Q: What does r2SCAN give for an O atom (bonded to 1 Ga and 2 Zn; to 1 Ga and 3 Zn without the defect; 2.48 Å from the defect) at an O vacancy (charge +2; the missing O was bonded to 1 In, 2 Ga and 1 Zn; nearest metals In at 2.3 Å, Zn at 2.3 Å, Ga at 2.4 Å, Ga at 2.7 Å and Ga at 2.9 Å) in glassy InGaZnO<sub>4</sub> (remark: not checked against measurements; a learned potential made the glass; includes a lasting rearrangement of the glass; without the cell's charged background, about 0.2 eV higher per unit of positive charge; with the core hole its sign may differ)?
A: The initial-state O 1s binding-energy shift (relative to its element's mean in the defect-free film) is 0.02 eV and the initial-state O 1s binding-energy shift (relative to the same atom without the defect) is 0.06 eV.